Simulation summary

TaSn2Se6 (P-3m1, no. 164) by optB88-vdW => formation energy per atom -0.42 eV atom⁻¹
TiNbMoSi6 (P2, no. 3) by WC => formation energy per atom -0.62 eV atom⁻¹
Na2La2Sn3O10 (I4/mmm) by DFT-LDA (remark: doubtful: it includes the strain energy of another functional's geometry) => formation energy per atom -2.31 eV atom⁻¹
MgGeZn2O4 (P-42m, no. 111) by SevenNet-0 (machine-learned potential) => formation energy per atom -1.53 eV atom⁻¹
TiReS2Se2, 2D sheet by GGA-PBE (remark: doubtful: it includes the strain energy of another functional's geometry) => formation energy per atom -0.77 eV atom⁻¹
AgCuPdSb (F-43m, no. 216) by PET-MAD-S 1.6 (machine-learned potential) => formation energy per atom 0.01 eV atom⁻¹
VCuBr2F (P2/m) by LAK (remark: doubtful: it includes the strain energy of another functional's geometry) => formation energy per atom -1.47 eV atom⁻¹
Cd2YNbO6 (Fm-3m) by SevenNet-l3i5 (machine-learned potential) => formation energy per atom -1.86 eV atom⁻¹
TaNbS5 (Amm2) by PW91 (remark: doubtful: it includes the strain energy of another functional's geometry) => formation energy per atom -0.64 eV atom⁻¹
Sn2FeTaO6 (P4/mmm, no. 123) by GGA-PBE (remark: doubtful: it includes the strain energy of another functional's geometry) => formation energy per atom -1.68 eV atom⁻¹
ordered Zr0.5Hf0.5O2 (C2, no. 5) by SevenNet-0 (machine-learned potential) => formation energy per atom -3.18 eV atom⁻¹
In3GaAsP3 (Pmm2) by GGA-PBEsol => formation energy per atom -0.22 eV atom⁻¹
KLaHf2O6 (P4/mmm) by SevenNet-l3i5 (machine-learned potential) => formation energy per atom -3.30 eV atom⁻¹
Bi3SbS6 (R3m, no. 160) by DFT-LDA => formation energy per atom -0.37 eV atom⁻¹
Ge2BiSbTe5 (Cm, no. 8) by GGA-PBE (remark: doubtful: it includes the strain energy of another functional's geometry) => formation energy per atom -0.08 eV atom⁻¹
ordered Cd0.5Zn0.5Te (P-4m2, no. 115) by PBE+D3 => formation energy per atom -0.40 eV atom⁻¹